Simulation summary

compound & case & method & remark & result \\
\hline
Ga dangling bond (backed by three N) with added H near the interface of Al2O3 on Al0.25Ga0.75N(0001) & 0.8 Å deep in Al0.25Ga0.75N, interface 1, Ga-face (0001) Al0.25Ga0.75N/Al2O3 & HISS & one site in one model; a metastable level in HSE06; a lower structure may be missing; the passivant doesn't stay bonded at the defect; the defect moves or rebonds away from this site; the same calculation in HSE06 missed its lab check & +2/+1 trap level above the Al0.25Ga0.75N valence band edge 2.76 eV; +1/0 trap level above the Al0.25Ga0.75N valence band edge 1.08 eV \\
an N dangling bond (backed by two Si) near the interface of Si3N4 on the polar faces of Al0.25Ga0.75N & 3.4 Å into the amorphous Si3N4 from interface 2, the N face, (000-1), of Al0.25Ga0.75N against Si3N4 & TASK & one site in one model; the same calculation in HSE06 missed its lab check & 0/-1 trap level above the Al0.25Ga0.75N valence band edge 1.62 eV \\